DFT results

crystal & case & method & share of the orbital emptied by vertical ionization that lies outside the free atoms' occupied shells [%] & root-mean-square radius of the orbital emptied by vertical ionization [Å] \\
\hline
gaseous Si(NMe2)2(OMe) & name: bis(dimethylamido)(methoxo)silicon & ωB97M-V//ωB97X-D3(BJ) & 5 & 1.8 \\
gaseous Al(CF3)Cl & name: chloro(trifluoromethyl)aluminium & ωB97M-V//ωB97X-D3(BJ) & 8 & 1.8 \\